Crystal; Space group; System; Functional; Remark; Result
LiNH2O3; P21/c, #14; 2D sheet, N = 2 layers; optB88-vdW; doubtful; orientationally averaged effective hole mass (harmonic average) 3.829 m_e
RbSn2AsBr2; P-6m2; neutral Rb interstitial, 24-atom cell, from the pure elements; PW91; doubtful: it includes the strain energy of another functional's geometry; defect formation energy -0.2 eV
Si9C; R3m; -; PET-MAD-S 1.6 (machine-learned potential); -; V/N 18 Å³ per atom
TiSi2-type TiGe2; -; (001)-oriented surface, slab thickness = 13.2 Å; PBE; -; "mean nearest-neighbor separation 2.635 angstrom; slab thickness d between the centres of the outermost atoms 11.32 angstrom; closest atom–atom distance 2.577 angstrom"
Si4C; I-4m2, #119; (100)-oriented surface, slab thickness = 5.3 Å; PBEsol; doubtful: the cells may differ in a second way, such as a distortion that only some of them made, so their differences needn't come from the stated change; workfunction 5.1 eV
lutetium scandium tantalum oxide (LuScTa2O8); P2, #3; Ir atom occupying a Ta lattice site (IrTa) (site 1 of 2), 1 of 4 replaced; r2SCAN; doubtful: it includes the strain energy of another functional's geometry; substitutional energy 9.3 eV
PtZrSSe3; P3m1, #156; neutral Zr-site vacancy (VZr), supercell size: 24 atoms, reference: pure elements; SCAN; doubtful: it includes the strain energy of another functional's geometry; defect formation energy 7.6 eV
tantalum niobium nitride (TaNbN2); Cm, #8; Hf atom occupying a Nb lattice site (HfNb) (site 1 of 2), 1 of 6 replaced; PBE; doubtful; substitutional energy -0.3 eV